| Formula | Space group | System | Functional | Remark | Result | lab value |
|---|---|---|---|---|---|---|
| HfZrTaO<sub>6</sub> | P3m1, trigonal | - | GGA-PBE | - | crystal density 9.288 g/cm^3; mean nearest-neighbor separation 2.177 Å; lattice parameter a 3.577 Å; lattice constant c 8.820 Å; avg. NN distance at the Ta site (8 neighbors) 2.172 Å | - |
| Y2Pd2SiTe | R3m | - | GGA-PBEsol | - | crystal density 6.910 g/cm^3; mean nearest-neighbor separation 2.698 Å; lattice parameter a 4.507 Å; lattice constant c 22.39 Å; avg. NN distance at the Pd site (8 neighbors) 2.774 Å | - |
| Si<sub>7</sub>C | P-43m, cubic | -4.5% isotropic strain within the (001) plane | r²SCAN | - | crystal density 2.662 g/cm^3; mean nearest-neighbor separation 2.087 Å; shortest C–X distance (X in the first shell) 1.968 Å; longest C–neighbour distance in the first coordination sphere 1.968 Å; strain along the (001) plane normal 3.190 % | - |
| Mn<sub>3</sub>CuF<sub>8</sub> | P2/m, monoclinic | - | GGA-PBEsol | - | crystal density 4.281 g/cm^3; mean nearest-neighbor separation 2.011 Å; lattice parameter a 4.776 Å; lattice parameter b 3.250 Å; lattice constant c 9.504 Å; conventional unit-cell parameter β 90.15 degrees | - |
| CdZnSSe | R3m, rhombohedral | - | GGA-PBEsol | - | crystal density 5.127 g/cm^3; mean nearest-neighbor separation 2.437 Å; lattice parameter a 4.014 Å; lattice constant c 20.11 Å; avg. NN distance at the Zn site (4 neighbors) 2.414 Å | - |
| YSc<sub>2</sub>Al<sub>2</sub>N<sub>5</sub> | R-3m, rhombohedral | - | GGA-PBEsol | - | crystal density 4.731 g/cm^3; mean nearest-neighbor separation 2.171 Å; lattice parameter a 3.122 Å; lattice constant c 37.77 Å; avg. NN distance at the Al site (6 neighbors) 2.122 Å | - |
| Sr<sub>2</sub>TiRuO<sub>6</sub> | I4/m, tetragonal | - | GGA-PBE | - | crystal density 5.673 g/cm^3; mean nearest-neighbor separation 2.111 Å; lattice parameter a 5.573 Å; lattice constant c 7.921 Å; avg. NN distance at the Ru site (6 neighbors) 1.990 Å | - |
| MoFeNi | P3m1, trigonal | - | GGA-PBEsol | - | crystal density 9.339 g/cm^3; mean nearest-neighbor separation 2.506 Å; lattice parameter a 2.607 Å; lattice constant c 6.356 Å; avg. NN distance at the Fe site (12 neighbors) 2.593 Å | - |
| Rh (metallic rhodium) | - | - | GGA-PBE | - | crystal density 12.16 g/cm^3; lattice parameter a 3.830 Å; avg. NN distance at the Rh site (12 neighbors) 2.708 Å | density = 12.4 g/cm³ (cubic), a = 3.8 Å (fcc, 298 K) |
| InGa3B2As6 | P3m1 | - | GGA-PBEsol | - | crystal density 5.400 g/cm^3; mean nearest-neighbor separation 2.283 Å; lattice parameter a 3.822 Å; lattice constant c 19.32 Å; first-shell ⟨d⟩ at the As site 2.344 Å | - |
| TiPtSi2 | Pmn21 | - | GGA-PBEsol | - | crystal density 8.783 g/cm^3; mean nearest-neighbor separation 2.540 Å; lattice parameter a 4.019 Å; lattice parameter b 5.558 Å; lattice constant c 5.063 Å; avg. NN distance at the Pt site (7 neighbors) 2.541 Å | - |
| Sn5SbAs6 | Cm | - | GGA-PBE | - | crystal density 6.136 g/cm^3; mean nearest-neighbor separation 2.704 Å; lattice parameter a 7.290 Å; lattice parameter b 12.06 Å; lattice constant c 7.912 Å; conventional unit-cell parameter β 115.0 degrees | - |
| In2BN2As | Imm2 | - | GGA-PBEsol | - | crystal density 6.468 g/cm^3; mean nearest-neighbor separation 1.859 Å; lattice parameter a 3.480 Å; lattice parameter b 9.693 Å; lattice constant c 5.227 Å; avg. NN distance at the B site (2 neighbors) 1.532 Å | - |
| HfVN<sub>2</sub> | R-3m, rhombohedral | - | r²SCAN | - | crystal density 10.51 g/cm^3; mean nearest-neighbor separation 2.156 Å; lattice parameter a 3.100 Å; lattice constant c 14.66 Å; avg. NN distance at the Hf site (6 neighbors) 2.189 Å | - |
| TlIn | P4/mmm, tetragonal | - | GGA-PBE | - | crystal density 9.154 g/cm^3; mean nearest-neighbor separation 3.369 Å | - |
| In<sub>2</sub>Te<sub>3</sub> (indium sesquitelluride) | Immm, orthorhombic | - | PBE+D3(BJ) | - | crystal density 6.794 g/cm^3; mean nearest-neighbor separation 3.060 Å; lattice parameter a 4.376 Å; lattice parameter b 6.189 Å; lattice constant c 22.11 Å; smallest separation between any indium atom and another atom 3.007 Å | In2Te3 (F-43m): density = 5.78 g/cm³ (300 K) |
| HfWN<sub>2</sub> | P-6, hexagonal | - | GGA-PBE | - | crystal density 13.80 g/cm^3; mean nearest-neighbor separation 2.074 Å; lattice parameter a 5.269 Å; lattice constant c 5.860 Å; first-shell ⟨d⟩ at the W site 2.090 Å | - |
| ZnSiO<sub>3</sub> (zinc metasilicate) | C2/m, monoclinic | - | GGA-PBEsol | - | crystal density 5.074 g/cm^3; mean nearest-neighbor separation 1.807 Å; lattice parameter a 11.34 Å; lattice parameter b 2.801 Å; lattice constant c 5.955 Å; conventional unit-cell parameter β 101.9 degrees | ZnSiO3 (amorphous): density = 3.86 g/cm³ (glass) |
| PbSb<sub>4</sub>Te<sub>7</sub> | P-3m1, trigonal | - | rVV10 | - | crystal density 6.394 g/cm^3; mean nearest-neighbor separation 3.130 Å; lattice parameter a 4.436 Å; lattice constant c 24.19 Å; avg. NN distance at the Pb site (6 neighbors) 3.265 Å | a = 4.306, c = 24.017 Å (trigonal) |
| Pb₂SnHgTe₄ (lead tin mercury telluride) | Imm2, orthorhombic | - | GGA-PBEsol | - | crystal density 8.271 g/cm^3; mean nearest-neighbor separation 3.105 Å; lattice parameter a 6.296 Å; lattice parameter b 6.298 Å; lattice constant c 25.20 Å | - |
| Cd<sub>3</sub>Mg<sub>4</sub>O<sub>7</sub> | Imm2, orthorhombic | - | r²SCAN | - | crystal density 4.767 g/cm^3; mean nearest-neighbor separation 2.019 Å; lattice parameter a 3.342 Å; lattice parameter b 23.59 Å; lattice constant c 4.830 Å; avg. NN distance at the Mg site (4 neighbors) 1.978 Å | - |
| Ti<sub>4</sub>RuNi<sub>3</sub>Si<sub>4</sub> | Pm, monoclinic | - | r²SCAN | - | crystal density 6.025 g/cm^3; mean nearest-neighbor separation 2.405 Å; lattice parameter a 6.189 Å; lattice parameter b 3.667 Å; lattice constant c 7.055 Å; conventional unit-cell parameter β 90.02 degrees | - |
| Tl3SbTe3 | R3m | - | GGA-PBEsol | doubtful | crystal density 7.956 g/cm^3; lattice parameter a 10.26 Å; lattice constant c 7.678 Å | - |
| Ba<sub>2</sub>RuNbO<sub>6</sub> | P4/mmm, tetragonal | - | GGA-PBE | - | crystal density 6.879 g/cm^3; mean nearest-neighbor separation 2.175 Å; lattice parameter a 4.102 Å; lattice constant c 8.100 Å; avg. NN distance at the Ru site (6 neighbors) 2.061 Å | - |